DFT results

Experiment gives WO3 (P21/c) a band gap of 2.8 eV (n-type). When β-WO<sub>3</sub> (Pbcn) (at 12 GPa) is calculated with hybrid DFT (HSE06), the calculated band gap is 3.0 eV.

We ran hybrid DFT (HSE06) on NaBe4As2P (C2/m) and found that its ρ<sub>calc</sub> is 3.256 g/cc, its nearest-neighbor distance averaged over all atoms is 2.298 Å, its unit-cell edge length a is 6.430 Å, its lattice parameter b is 3.712 Å, its lattice parameter c is 10.47 Å and its β (conventional cell) is 101.8 °.